DFT results

Task: estimate the ωB97M-V/SMD//B3LYP-D4 result for the reaction of the HF2⁻ anion with SiF3–OSiH3 (model compound for SiO2) that cleaves the Si–O linkage in water (no further explicit waters, etchant at 1 mol/L, associative path) (remark: this method missed its lab check; with so few waters the separated reactants lie too high, so the etchant seems too reactive).
Answer: electronic energy of the first intermediate (adduct) relative to the separated reactants -85.1 kJ/mol, relative electronic energy of TS2 (Si-F forming and H transfer) vs. separated reactants -18.0 kJ/mol, E_elec rel. to isolated reactants (2nd intermediate, adduct) -105.3 kJ/mol, electronic energy of TS3 (Si-O bond cleavage) relative to the separated reactants -87.1 kJ/mol and Eel(product complex) − Eel(separated reactants) -102.3 kJ/mol